Calculated properties

EAM (force field) run on CuAuPd6 (space group #123) finished: lowest zone-center optical phonon frequency (negative if imaginary) = 85.86 cm⁻¹
PET-MAD-S 1.6 (machine-learned potential) run on Hg2Mg4STe5 (space group #156) finished: lowest zone-center optical phonon frequency (negative if imaginary) = -49.09 cm⁻¹
GFN1-xTB (tight binding) run on SnSi5 (space group #21) finished: lowest zone-center optical phonon frequency (negative if imaginary) = 48.30 cm⁻¹
PET-OMat-S (machine-learned potential) run on CuZnCa2Ba2 (space group #38) finished: lowest zone-center optical phonon frequency (negative if imaginary) = 44.91 cm⁻¹